## MgSe (magnesium selenide) in I-43m
DD-RSH-CAM with spin-orbit coupling results
calculated smallest vertical gap relative to the band gap E_g, both from DD-RSH-CAM: 0.24 eV

## BPS4 (boron thiophosphate) in P-42c
DD-RSH-CAM results
calculated smallest vertical gap relative to the band gap E_g, both from DD-RSH-CAM: 0.10 eV

## TaYSrBaO6 in P4_2/n
DD-RSH-CAM with spin-orbit coupling results
calculated smallest vertical gap relative to the band gap E_g, both from DD-RSH-CAM: 0.00 eV

## BaTe2O7 in Cmcm
DD-RSH-CAM with spin-orbit coupling results
calculated smallest vertical gap relative to the band gap E_g, both from DD-RSH-CAM: 0.02 eV

## Rb2GeF6 (rubidium hexafluorogermanate) in Cc
DD-RSH-CAM with spin-orbit coupling results
calculated smallest vertical gap relative to the band gap E_g, both from DD-RSH-CAM: 0.00 eV

## Be3ZnP2N6 in P1
DD-RSH-CAM with spin-orbit coupling results
calculated smallest vertical gap relative to the band gap E_g, both from DD-RSH-CAM: 0.42 eV

## GeO2 (germanium dioxide) in C2/m
DD-RSH-CAM with spin-orbit coupling results
calculated smallest vertical gap relative to the band gap E_g, both from DD-RSH-CAM: 0.07 eV

## SrCO3 (strontium carbonate) in P6_3/m
DD-RSH-CAM with spin-orbit coupling results
calculated smallest vertical gap relative to the band gap E_g, both from DD-RSH-CAM: 0.00 eV